| compound | symmetry | case | functional | remark | result |
|---|---|---|---|---|---|
| Ag3YBr6 | Fm-3m | - | DFT (PBE) | doubtful: the gap is so narrow that the bands may be inverted | hole mass (harmonic mean over directions) 0.611 m_e |
| tetragonal Pb₂HfTiO₆ (lead hafnium titanium oxide) | P4/mmm | - | mBJ | - | hole mass (harmonic mean over directions) 0.579 m_e |
| rhombohedral YSc₂In₂N₅ (yttrium scandium indium nitride) | R3̄m | +1% (112̄0) biaxial strain, out-of-plane dimension fixed | DFT (PBEsol) | - | hole mass (harmonic mean over directions) 0.418 m_e; energy relative to the unstrained cell 3.153 meV/atom; mean in-plane stress, positive in tension 4.353 GPa |
| tetragonal GeSi₅N₈ | I4̄ | under biaxial strain of +3% in the (110) plane | DFT (PBE) | doubtful | hole mass (harmonic mean over directions) 1.281 m_e; energy relative to the unstrained cell 27.50 meV/atom |
| tetragonal MgSnO₃ (magnesium metastannate) | P4mm | cell parameters taken from MgGeO₃ | PBE+D3(BJ) | doubtful | hole mass (harmonic mean over directions) 1.152 m_e |
| tetragonal HfZrGeSiO₈ | I4̄ | under biaxial strain of +1.6% in the (001) plane | DFT-LDA | doubtful | hole mass (harmonic mean over directions) 1.541 m_e |
| tetragonal KN₃ (potassium azide) | P4/mmm | - | DFT (PBEsol) | - | hole mass (harmonic mean over directions) 1.958 m_e; elastic constant C11 39.48 GPa; elastic constant C12 5.55 GPa; elastic constant C13 10.66 GPa; elastic constant C33 91.07 GPa |
| cubic barium chloride | - | +1.5% axial strain along [001] at fixed cross-section | WC | - | hole mass (harmonic mean over directions) 1.161 m_e |
| trigonal Mo₂SeS₃ | P3m1 | under biaxial strain of +0.8% in the (0001) plane | rev-vdW-DF2 | - | hole mass (harmonic mean over directions) 0.811 m_e; energy relative to the unstrained cell 1.689 meV/atom; mean in-plane stress, positive in tension 2.004 GPa |
| trigonal Ga₃InP₄ (gallium indium phosphide) | P3m1 | - | DFT (PBEsol) | - | hole mass (harmonic mean over directions) 0.258 m_e |
| orthorhombic Sr₂OBr₂ | Cmmm | - | LAK | doubtful | hole mass (harmonic mean over directions) 1.606 m_e |
| rhombohedral GeSi₂N₄ | R3m | -2.4% uniaxial deformation along [11̄00] | GFN1-xTB (tight binding) | doubtful | hole mass (harmonic mean over directions) 1.654 m_e |